First-principles data

formula  symmetry  case  functional  calculated density [g/cm3]  cohesive energy (E_coh) [eV per atom]  density of states at the Fermi energy [per eV per atom]
Ti2IrAl3  P6_3/mmc  no spin  r2SCAN  6.65  5.23  1.276